First-principles data

dried amorphous SiO2, with strained, exposed Si and 1.4 free OH per nm², C atom (bonded to 3 H and C) of intact adsorbed SiMe3(OEt), coverage 0.69 per nm² by r2SCAN+rVV10 (remark: one small patch, and a learned potential made the glass; the surface is metastable, as it has a lower form) → bonded C–H distance 1.09 angstrom, internuclear distance of the carbon-carbon bond 1.50 angstrom, height above the topmost non-hydrogen atom of the adsorbate-free surface 0.1 angstrom
bare Mo(110) slab, C atom (bonded to H and 2 C, and to 2 Mo of the surface; one of 2 alike) of intact adsorbed (2,4-dimethylpentadienyl)(ethylcyclopentadienyl)ruthenium, adsorbed at a surface density of 0.89 × 10¹⁴ per cm² by r2SCAN+rVV10 (remark: partly dissociated, with a bond stretched by over 18%) → bonded C–H distance 1.13 angstrom, min. C-C bond distance 1.49 angstrom, largest bond length d(C–C) 1.52 angstrom, smallest r(C–Mo) to a substrate atom 2.27 angstrom, d_max(C–Mo_surf) 2.45 angstrom, height above the topmost non-hydrogen atom of the adsorbate-free surface 1.9 angstrom
amorphous Al2O3 with 7.2 F atoms/nm², C atom (bonded to H, O and 2 C) of intact adsorbed iPrOH, adsorbed at a surface density of 0.90 × 10¹⁴ per cm² by r2SCAN+rVV10 (remark: one small patch, and a learned potential made the glass; the surface is metastable, as it has a lower form) → bonded C–H distance 1.09 angstrom, bonded C–O distance 1.49 angstrom, internuclear distance of the carbon-carbon bond 1.51 angstrom, height above the topmost non-hydrogen atom of the adsorbate-free surface 0.9 angstrom
O-precovered Ru(0001) (0.25 ML, hcp sites, 2×2), C atom (in C5H5; bonded to H and 2 C, and to Ru of the surface; C-C 1.42 to 1.46 Å, C-surface Ru 2.40 Å; one of 2 alike) of the adsorbed product of the step RuCp2 → Ru(C5H5)* + C5H5*, adsorbed at a surface density of 0.99 × 10¹⁴ per cm² by r2SCAN+rVV10 (remark: the product may have lower forms) → bonded C–H distance 1.08 angstrom, height above the topmost non-hydrogen atom of the adsorbate-free surface 1.0 angstrom
bare Ir(111) slab, C atom (in C9H15Pt; bonded to H, 2 C and Pt, and to Ir of the surface; one of 2 alike) of the adsorbed product of the step Pt(MeCp)Me3 → C9H15Pt* + H* (Pt(MeCp)Me3 dissociates at a C-H bond of the ring's methyl), adsorbed at a surface density of 0.98 × 10¹⁴ per cm² by r2SCAN+rVV10 (remark: the product may have lower forms) → bonded C–H distance 1.08 angstrom, min. C-C bond distance 1.46 angstrom, largest bond length d(C–C) 1.47 angstrom, bonded C–Pt distance 2.50 angstrom, length of the C-Ir bond to the substrate 2.29 angstrom, height above the topmost non-hydrogen atom of the adsorbate-free surface 2.3 angstrom
clean (110) surface of NiAl, C atom (bonded to 2 H and 2 C) of intact adsorbed CpH, adsorbed at a surface density of 1.08 × 10¹⁴ per cm² by r2SCAN+rVV10 → bonded C–H distance 1.10 angstrom, min. C-C bond distance 1.52 angstrom, largest bond length d(C–C) 1.53 angstrom, height above the topmost non-hydrogen atom of the adsorbate-free surface 2.5 angstrom
clean (110) surface of RuAl, C atom (bonded to 2 H and 2 C; C-C 1.50 to 1.52 Å) of intact adsorbed Ru(EtCp)2, adsorbed at a surface density of 1.00 × 10¹⁴ per cm² by r2SCAN+rVV10 (remark: partly dissociated, with a bond stretched by over 18%; at best metastable, as a reacted form is lower) → bonded C–H distance 1.10 angstrom, height above the topmost non-hydrogen atom of the adsorbate-free surface 3.2 angstrom
monoclinic hafnia (P21/c, #14), C_O–H_i center, charge state +3, 3-fold coordinated O site, C1 symmetry by PBEsol at r2SCAN's lattice → d(C–H) at the defect 1.097 angstrom
hydroxylated m-ZrO2(-111) at a bridging OH coverage of 4.5 nm⁻², C atom (in C7H12NOZr; bonded to 3 H and N; one of 2 alike) of the adsorbed product of the step O-Zr(C5H5)(NMe2)2* + H2O → O-Zr(C5H5)(NMe2)(OH)* + HNMe2 (earlier: ZrCp(NMe2)3 binds at O-H and loses NMe2 as HNMe2), adsorbed at a surface density of 0.75 × 10¹⁴ per cm² by r2SCAN+rVV10 (remark: the product may have lower forms) → bonded C–H distance 1.10 angstrom, bonded C–N distance 1.47 angstrom, height above the topmost non-hydrogen atom of the adsorbate-free surface 1.4 angstrom
gaseous (2,4-dimethylpentadienyl)(ethylcyclopentadienyl)ruthenium (Ru(EtCp)(dmpd)), C atom (bonded to H, 2 C and Ru; C-C 1.43 Å, C-Ru 2.22 Å; one of 2 alike), free gas-phase molecule by r2SCAN+rVV10 → bonded C–H distance 1.08 angstrom
pristine CoSi2(111) terminated by a complete Si–Co–Si triple layer, C atom (bonded to H, N and C; one of 2 alike) of intact adsorbed pyridine, adsorbed at a surface density of 0.91 × 10¹⁴ per cm² by r2SCAN+rVV10 → bonded C–H distance 1.08 angstrom, bonded C–N distance 1.35 angstrom, internuclear distance of the carbon-carbon bond 1.38 angstrom, height above the topmost non-hydrogen atom of the adsorbate-free surface 2.6 angstrom
diamond cubic Si (Fd-3m), C on Si's site next to interstitial H, charge 0, C3v symmetry by PBEsol at r2SCAN's lattice → d(C–H) at the defect (64-atom host supercell, 1 k-point) 1.138 angstrom